We ran r²SCAN on the (010) facet of As1 Na2 Tl1 (P2_1/m) (t_film = 4.5 Å) and found that its surface energy σ is 0.37 J m-2. We ran GGA-PBEsol on Al4 Au3 Mg1 Sr2 (P-4m2) and found that its D(E) averaged from about 0.4 eV below to about 0.4 eV above EF is 0.499 states/eV per atom. We ran GGA-PBEsol on the V(Ca)⁰ defect in Ca1 Cu1 Ni1 Si2 (I-4m2) (25-atom cell, chemical potentials of the pure elements) and found that its formation energy is 3.79 eV. When ordered In1.5Ga0.5Te5 (Cm) is calculated with TPSSh (remark: doubtful: it includes the strain energy of another functional's geometry), the Ga2Te5–In2Te5 mixing energy (Cmc21 endmembers as reference) is 1.241 meV atom⁻¹. We ran GGA-PBEsol on the Si(Sn) defect in strontium orthostannate (P4_2/ncm) (1-in-4 replacement) and found that its ΔE_sub is -2.90 eV. When the Ag(Mg) defect (site 2 of 3) in Mg7 Sb1 (P-6m2) (1-in-42 replacement) is calculated with GGA-PBEsol (remark: doubtful), the ΔE_sub is -0.24 eV. When ScIrCoGa (F-43m) is calculated with PBEsol+DMFT, the long-time d-shell moment in the paramagnet (maximum over sites) is 0.177 Bohr magnetons and the largest unscreened (instantaneous) d-shell local moment is 1.431 Bohr magnetons. We ran GGA-PBEsol on the (100) facet of Pd1 Sb1 Sr1 (I4_1md) (t_film = 6.7 Å) (remark: doubtful) and found that its D(E) averaged from about 0.2 eV below to about 0.2 eV above EF is 0.688 states/eV per atom. We ran SOGGA on P substituting for As in YPdAs (P4/nmm) (1 in 8) and found that its ΔE_sub is -0.18 eV. When In1 La1 Pd1 Pt1 (P-6m2) is calculated with MS1, the D(E) averaged from about 0.4 eV below to about 0.4 eV above EF is 0.475 states/eV per atom. When Li5CaZn5Sn (Cm) is calculated with SG4, the D(E) averaged from about 0.4 eV below to about 0.4 eV above EF is 0.357 states/eV per atom. When the Hf(La) defect in Ba2 La1 O6 Ta1 (R-3) (1-in-4 replacement) is calculated with vdW-DF-cx, the theoretical maximum bandgap in the neighbourhood of the Fermi energy is 3.277 eV and the theoretical HOMO-LUMO gap is 0.000 eV. We ran r²SCAN on the (001) facet of Al2 Ca1 Ga1 (Pnma) (t_film = 11.3 Å) (remark: doubtful) and found that its D(E) averaged from about 0.2 eV below to about 0.2 eV above EF is 0.394 states/eV per atom. When Ag1 Al6 Ni1 Pt2 (P3m1) is calculated with GGA-PBEsol, the D(E) averaged from about 0.2 eV below to about 0.2 eV above EF is 0.199 states/eV per atom, the VRH shear modulus G is 75.84 GPa, the Young's modulus E in the Hill approximation is 192.9 GPa, the C11 is 233.1 GPa, the C12 is 92.25 GPa and the C13 is 87.89 GPa. When the Ag(Bi) defect (site 1 of 2) in monoclinic barium bismuthate (C2/m) (1-in-6 replacement) is calculated with GGA-PBEsol, the D(E) averaged from about 0.4 eV below to about 0.4 eV above EF is 0.113 states/eV per atom. When Cd substituting for Pd in A15 V3Pd (Pm-3n) (1 in 8) is calculated with HSE, the D(E) averaged from about 0.4 eV below to about 0.4 eV above EF is 0.820 states/eV per atom.